Computed values

Crystal, Symmetry, Case, Theory, Lowest ω_opt(Γ) (< 0 if imaginary) [cm-1]
15R-SiC, R3m, +0.8% biaxial strain parallel to (11-20), non-SCC DFTB (tight binding), 168.8